formula, case, method, remark, quadrupole coupling C_Q of ²H [MHz], field-gradient asymmetry η
amorphous InGaZnO4, "H atom (of a hydroxyl; nearest O at 0.970 and 2.23 Å; its O has Ga at 2.02 Å (which has 5 O), Zn at 2.02 Å (5 O), Ga at 2.08 Å (5 O)) at interstitial H (charge +1; as a hydroxyl; nearest metals Ga at 2.4 Å, Ga at 2.7 Å, Zn at 2.7 Å, Ga at 2.8 Å and Ga at 3.2 Å)", LAK on r2SCAN geometries, "such values missed their lab check, which had only other elements; a learned potential made the glass; includes a lasting rearrangement of the glass", 0.284, 0.01